ditantalum carbide (Ta2C) in P6_3/mmc, (10-11) surface by r2SCAN → WF 4.62 eV
Rh9(NH3)2(AsS)9 in P21 by rev-vdW-DF2 → net spin moment 0.00 μB/atom
wurtzite GaAs in P63mc by SCAN → volumetric mass density 5.29 g/cc [experiment: GaAs (zincblende, F-43m): density 5.32 g/cm³ (300 K)]
Al1 As1 S4 in P-42c by r2SCAN → net spin moment 0.00 μB/atom
Fe1 N2 Si1 in Cc by r2SCAN → bulk modulus B 205 GPa
Ag1 Lu1 S2 in P3m1, (10-12) surface by r2SCAN → surface energy per unit area 0.52 J m⁻²
As2S9 in R32 by r2SCAN+rVV10 → calculated energy band gap 2.50 eV
Ir1 S1 Sb1 in Pmn2_1 by DD-RSH-CAM with spin-orbit coupling → calculated DD-RSH-CAM direct–fundamental gap difference Eg,dir − Eg 0.46 eV
Ga1 Ta4 Te8 in R3m by r2SCAN → volumetric mass density 8.55 g/cc, E_hull (compound itself excluded from the hull) 14 meV per atom, cohesive energy Ec 4.46 eV atom⁻¹
Mg2 N2 Sr1 in P-3m1 by HSE06 → calculated direct gap Eg^dir 2.96 eV
MnNiSi in Pnma by r2SCAN → cell volume per atom 12.0 A^3/atom
Al1 Bi1 O3 in R-3, neutral O-site vacancy (V_O), under oxygen-rich conditions by r2SCAN → E_f 4.42 eV
NaCl-type baria by HSE06 → calculated direct gap Eg^dir 3.30 eV, calculated band gap with SOC 3.26 eV, volumetric mass density 6.02 g/cc, E_hull (compound itself excluded from the hull) -498 meV per atom [experiment: smallest direct gap 3.98 eV (NaCl type, single crystal, 2 K, direct gap at X point), band gap 4.2 eV (single crystal), density 6.02 g/cm³ (halite type)]
B2 Na2 O5 Zn1 in P-1 by r2SCAN → formation energy -2.25 eV atom⁻¹
molybdenum tetrafluoride oxide (MoOF4) in I4 by r2SCAN+rVV10 → net spin moment 0.00 μB/atom
Ca7SnGe8F48 in R3 by r2SCAN → net spin moment 0.00 μB/atom